Simulation summary

With r²SCAN, against HSE06's band edges, we obtain for the H interstitial in BeGa2SiAs4 (I-4, tetragonal) an E_C − E_D of 0.89 eV, an acceptor ionization energy of 0.80 eV, an ionization energy of the deepest defect level, measured from the nearer band edge of 0.80 eV and a formation energy of interstitial H⁺ with the Fermi level at the valence band maximum of 1.30 eV.
Calculations on the H interstitial in ordered CuSiAsSe0.5S0.5 (Pm, monoclinic) with r²SCAN, against HSE06's band edges yield an E_C − E_D of 0.76 eV, an acceptor ionization energy of 0.31 eV, an ionization energy of the deepest defect level, measured from the nearer band edge of 0.31 eV and a formation energy of H_i⁺ at the VBM relative to H2 gas of 1.50 eV.
With r²SCAN, against HSE06's band edges, we obtain for a substitutional Al impurity at the Be site in Na3Li3BeS4 (P6_3mc, hexagonal) an E_C − E_D of 1.12 eV and an ionization energy of the deepest defect level, measured from the nearer band edge of 1.12 eV.
With r²SCAN, against HSE06's band edges, we obtain for a substitutional Cd impurity at the La site in La4Mg3W3O18 (C2, monoclinic) an E_C − E_D of 2.92 eV, a Cd acceptor ionization energy of 1.26 eV and an ionization energy of the deepest defect level, measured from the nearer band edge of 1.26 eV.
Calculations on the H interstitial in Cs4Nb4Mo3O14 (P-6, hexagonal) with r²SCAN, against HSE06's band edges yield an E_C − E_D of 1.41 eV, an acceptor ionization energy of 0.36 eV, an ionization energy of the deepest defect level, measured from the nearer band edge of 0.36 eV and a formation energy of interstitial H⁺ with the Fermi level at the valence band maximum of 2.04 eV.
With r²SCAN, against HSE06's band edges, we obtain for the Cl interstitial in ScAlO3 (R3c, rhombohedral) an E_C − E_D of 3.84 eV, an acceptor ionization energy of 2.81 eV and an ionization energy of the deepest defect level, measured from the nearer band edge of 2.81 eV.
With r²SCAN, against HSE06's band edges, we obtain for a N antisite on the O site in ordered Hf1.5Zr1.5TaO3NS4 (P1, triclinic) an E_C − E_D of 2.25 eV, an acceptor ionization energy of 0.84 eV, an ionization energy of the deepest defect level, measured from the nearer band edge of 0.84 eV, a defect emission peak energy of 2.13 eV and a classical carrier capture barrier ΔE_b of 2.51 eV.
With r²SCAN, against HSE06's band edges, we obtain for the H interstitial in ordered Mg0.5Zn0.5Te0.6Se0.4 (P-4m2, tetragonal) an E_C − E_D of 1.47 eV, an acceptor ionization energy of 0.72 eV, an ionization energy of the deepest defect level, measured from the nearer band edge of 0.72 eV and a formation energy of interstitial H⁺ with the Fermi level at the valence band maximum of 1.09 eV.
Calculations on the H interstitial in 3R-CuAlO2 with r²SCAN, against HSE06's band edges yield an E_C − E_D of 2.20 eV, an acceptor ionization energy of 2.49 eV, an ionization energy of the deepest defect level, measured from the nearer band edge of 1.28 eV and a formation energy of interstitial H⁺ with the Fermi level at the valence band maximum of 0.42 eV.
With r²SCAN, against HSE06's band edges, we obtain for a substitutional Zn impurity at the In site in In6WO12 (R-3, rhombohedral) an E_C − E_D of 2.44 eV, an acceptor ionization energy of 1.26 eV and an ionization energy of the deepest defect level, measured from the nearer band edge of 1.26 eV.
Calculations on a substitutional P impurity at the S site in K2Pt3S4 (Fmmm, orthorhombic) with r²SCAN, against HSE06's band edges yield an E_C − E_D of 1.83 eV, an acceptor ionization energy of 0.83 eV, an ionization energy of the deepest defect level, measured from the nearer band edge of 0.83 eV, an acceptor-related photoluminescence band maximum ħω_max of 1.01 eV and a classical carrier capture barrier ΔE_b of 0.65 eV.
Calculations on the H interstitial in Ga2Ge2O7 (P-1, triclinic) with a hydrogen-like model (on r²SCAN's band mass) (remark: a hydrogen-like estimate) yield an E_C − E_D of 0.02 eV and an ionization energy of the deepest defect level, measured from the nearer band edge of 0.02 eV.
With r²SCAN+rVV10, against HSE06's band edges, we obtain for a substitutional Te impurity at the I site in ZnI2 (P-3m1, trigonal) an E_C − E_D of 1.69 eV, a dopant acceptor level above the VBM of 1.18 eV and an ionization energy of the deepest defect level, measured from the nearer band edge of 1.18 eV.
Calculations on a substitutional N impurity at the O site in ordered Hf0.5Zr0.5OS (P2_1, monoclinic) with r²SCAN, against HSE06's band edges yield an E_C − E_D of 2.70 eV, an acceptor ionization energy of 0.93 eV, an ionization energy of the deepest defect level, measured from the nearer band edge of 0.93 eV, an acceptor-related photoluminescence band maximum ħω_max of 2.26 eV and a classical carrier capture barrier ΔE_b of 2.14 eV.
With r²SCAN, against HSE06's band edges, we obtain for the H interstitial in Ca3GeO (R-3m, rhombohedral) an E_C − E_D of 0.94 eV, an acceptor ionization energy of 0.29 eV, an ionization energy of the deepest defect level, measured from the nearer band edge of 0.29 eV and a formation energy of interstitial H⁺ with the Fermi level at the valence band maximum of 0.80 eV.
With r²SCAN+rVV10, against HSE06's band edges, we obtain for interstitial H in AgBiI4 (P4122) an E_C − E_D of 1.39 eV, an acceptor ionization energy of 1.51 eV and an ionization energy of the deepest defect level, measured from the nearer band edge of 1.39 eV.
With r²SCAN+rVV10, against HSE06's band edges, we obtain for a substitutional C impurity at the N site in MgGa2SiN4 (Pmn2_1, orthorhombic) an E_C − E_D of 3.83 eV, an acceptor ionization energy of 1.98 eV, an ionization energy of the deepest defect level, measured from the nearer band edge of 1.98 eV, an acceptor-related photoluminescence band maximum ħω_max of 1.89 eV and a classical carrier capture barrier ΔE_b of 1.41 eV.
With r²SCAN, against HSE06's band edges, we obtain for the H interstitial in Cu2BeSiTe4 (Pc, monoclinic) an E_C − E_D of 0.97 eV, an ionization energy of the deepest defect level, measured from the nearer band edge of 0.35 eV, an acceptor ionization energy of 0.35 eV and a formation energy of interstitial H⁺ with the Fermi level at the valence band maximum of 1.46 eV.
Calculations on Na on Ca's site in Ba3Ca4H12BrCl (I4mm) with a hydrogen-like model (on r²SCAN's band mass) (remark: a hydrogen-like estimate) yield an E_C − E_D of 0.10 eV and an ionization energy of the deepest defect level, measured from the nearer band edge of 0.10 eV.
With r²SCAN+rVV10, against HSE06's band edges, we obtain for the H interstitial in ordered Ga0.2Al0.8P (Cmc2_1, orthorhombic) an E_C − E_D of 1.32 eV, an acceptor ionization energy of 1.22 eV, an ionization energy of the deepest defect level, measured from the nearer band edge of 1.22 eV and a formation energy of interstitial H⁺ with the Fermi level at the valence band maximum of 0.89 eV.
With r²SCAN, against HSE06's band edges, we obtain for a substitutional Ca impurity at the Dy site in Pr6Dy9H4O15F11 (Amm2, orthorhombic) (remark: 4f levels left out) an E_C − E_D of 1.02 eV, an ionization energy of the deepest defect level, measured from the nearer band edge of 1.02 eV and an acceptor ionization energy of 2.68 eV.
With r²SCAN+rVV10, against HSE06's band edges, we obtain for the H interstitial in ordered Ge0.125Si0.875C (P3m1, trigonal) an E_C − E_D of 1.39 eV, an acceptor ionization energy of 1.47 eV and an ionization energy of the deepest defect level, measured from the nearer band edge of 1.39 eV.
With r²SCAN, against HSE06's band edges, we obtain for the F interstitial in TiGeO4 (P2/c, monoclinic) an E_C − E_D of 1.55 eV, an acceptor ionization energy of 2.40 eV and an ionization energy of the deepest defect level, measured from the nearer band edge of 1.55 eV.
Calculations on interstitial H in Y2Be2O5 (P-1) with r²SCAN, against HSE06's band edges yield an E_C − E_D of 1.87 eV, an acceptor ionization energy of 3.80 eV, an ionization energy of the deepest defect level, measured from the nearer band edge of 1.87 eV and a formation energy of H_i⁺ at the VBM relative to H2 gas of -2.43 eV.
With r²SCAN, against HSE06's band edges, we obtain for the K interstitial in ordered Ga0.75Al1.25O3 (R3, rhombohedral) an E_C − E_D of 1.43 eV and an ionization energy of the deepest defect level, measured from the nearer band edge of 1.43 eV.
Calculations on the H interstitial in ordered In0.25Al0.75Sb (Pmn2_1, orthorhombic) with r²SCAN+rVV10, against HSE06's band edges yield an E_C − E_D of 1.19 eV, an acceptor ionization energy of 0.24 eV, an ionization energy of the deepest defect level, measured from the nearer band edge of 0.24 eV and a formation energy of interstitial H⁺ with the Fermi level at the valence band maximum of 1.57 eV.
With r²SCAN, against HSE06's band edges, we obtain for a substitutional Na impurity at the Sr site in SrHgS2 (Pnnm, orthorhombic) an E_C − E_D of 2.78 eV and a dopant acceptor level above the VBM of 0.76 eV.